Q: What does r2SCAN ΔSCF on r2SCAN+rVV10 geometries give for an O atom (bonded to C; O-C 1.16 Å) of intact adsorbed dicobalt hexacarbonyl tert-butylacetylene on adsorbate-free β-Si3N4(0001) (θ = 0.67 nm⁻²) (remark: not checked against measurements; the surface is metastable, as it has a lower form; partly dissociated, with a bond stretched by over 18%; at best metastable, as a reacted form is lower; a bond of the surface opens)?
A: The core-level O 1s binding-energy shift (relative to O bonded to C in gaseous CCTBA) is -1.83 eV, the initial-state part of the O 1s shift (relative to O bonded to C in gaseous CCTBA) is -0.42 eV and the final-state (screening) part of the O 1s shift (relative to O bonded to C in gaseous CCTBA) is -1.41 eV.